Calculated properties

Free holes in Ag<sub>2</sub>ZnSnTe<sub>3</sub>S (space group No. 8) was studied in HSE06 + spin-orbit coupling, where its thermopower S with 1e+18 carriers/cm³ at 900 K equals -48 μV/K, its thermopower S with 1e+19 carriers/cm³ at 900 K equals 326 μV/K, its thermopower S with 1e+20 carriers/cm³ at 900 K equals 265 μV/K and its thermopower S with 1e+21 carriers/cm³ at 900 K equals 111 μV/K.